[r²SCAN] hydroxylated monoclinic HfO2(001), with 7.6 bridging OH per nm², then modified (OH replaced by Cl: 0.9 per nm²), recoil ejection of HfCl from the surface, kick along the outward normal to the group HfCl as a whole with ligands that it shared with its neighbours, which has 5 Hf-O and 1 Cl-Hf bonds to the surface and whose Hf lies 1.80 Å below the highest atom, 1.06 nm² cell at 0 K: mean length of its Hf-O bonds to the surface before the kick = 2.07 Å, initial length of the Cl–Hf bond to the surface = 2.75 Å, d(Hf-Cl) within the group, prior to the kick = 2.54 Å, net Bader charge on the group before the kick = 1.87 e, Bader charge on the kicked Hf atom before the kick = 2.55 e, average Bader charge on the bonded Hf neighbours prior to recoil = 2.61 e